Simulation summary

Crystal  Symmetry  Method  Remark  Result  expt.
V3CoBe3B2  P-62m  linear response in PBEsol  -  electron-phonon coupling parameter λ_el-ph 0.55  -
LiZr2RhIrCuSn2  R3m  r2SCAN+rVV10  -  calculated band gap 0.4 eV  -
W2MoReC4  Amm2  DFT-PBEsol  -  modulus of rigidity 301 GPa; Young's modulus 727 GPa  -
Cu6AlTa7O22  R-3, No. 148  r2SCAN+U  -  heat of formation -2.5 eV/atom  -
SrLaC4  I41/amd  r2SCAN, for the best-conducting or the mean polarisation  -  photon energy at which the interband ε_2 reaches 1 for the best-conducting or the mean polarization 0.49 eV; lowest plasmon energy (best-conducting or mean polarization) 1.92 eV  -
Cs2RbGaOS2  P21/c, No. 14  DFT-r2SCAN  -  modulus of rigidity 8 GPa; Young's modulus 21 GPa  -
Hg3Te2I2 (131) surface  Cmm2, No. 35  r2SCAN+rVV10  -  E_surf 0.3 J/m^2  -
CSe2  I-42d, No. 122  DFT-HSE06  -  cell volume per atom 19 Å^3/atom  -
Gd3Au5O12  P-1, No. 2  DFT-r2SCAN  the magnetic order is undecided  highest magnetic moment on any atom 6.86 Bohr magnetons; spontaneous magnetization 0.00 T; lowest energy among non-FM spin configurations, referenced to FM -1.2 meV per magnetic atom  -
alpha-Ga2O3  R-3c  Boltzmann equation in r2SCAN  -  proportion of κ_L due to wave-like phonon tunnelling at 300 K (Boltzmann equation, r2SCAN) 3.51 %; highest-to-lowest directional ratio of lattice thermal conductivity κ_l at 300 K obtained by solving the BTE with r2SCAN force constants 1.19; 300 K lattice thermal conductivity (LTC) in the lowest-κ direction from r2SCAN Boltzmann transport calculations 14.19 W m⁻¹ K⁻¹; r2SCAN average phonon linewidth-to-frequency ratio at 300 K 2.0 %; BTE-calculated mean phonon thermal conductivity κ_ph at 300 K using the r²SCAN functional 15.11 W m⁻¹ K⁻¹  Ga2O3 (β, C2/m): thermal conductivity = 21 W/(m K)
Cr9C7N2  P-6m2, No. 187  DFT-PBEsol  -  bulk resistivity at room temperature 7 micro-ohm cm  -
ordered Ga0.75Al0.25P  P-43m, No. 215  DFT-HSE06  -  magnetic moment 0.0 Bohr magnetons per atom  -